Calculated properties

- Al₄Mn₄SiGe₃ [I4mm, no. 107]: optPBE-vdW (remark: doubtful: it includes the strain energy of another functional's geometry) mixing enthalpy with respect to P4/nmm MnAlGe and P4/nmm MnAlSi 2.645 meV atom⁻¹
- Al₄Mn₄Si₃Ge [I4mm, no. 107]: r2SCAN (remark: doubtful: it includes the strain energy of another functional's geometry) mixing enthalpy with respect to P4/nmm MnAlGe and P4/nmm MnAlSi 8.016 meV atom⁻¹